First-principles data

We ran r2SCAN+rVV10 on a free-standing (001) film of 5 cation layers cut from α-PbO2-type (Pbcn) TiO2 (indexed on a 4.5 × 5.5 × 4.9 Å cell, bare) (remark: not checked against measurements) and found that its surface excess stress parallel to the cell edge of length 4.54 Å (positive values indicate tension) is 0.65 N/m, its surface stress perpendicular to the 4.54 Å cell edge (tensile positive) is 0.58 N/m and its surface shear stress magnitude along the 4.54 Å cell vector is 0.00 N/m.